| compound | space group | functional | remark | result |
|---|---|---|---|---|
| ErNiGe2 | Cmcm | PBEsol | 4f moments left out | net magnetization 0.00 μB per atom |
| Ag2IBr | R-3m | r2SCAN+rVV10 | - | V/N 25.8 Å3/atom |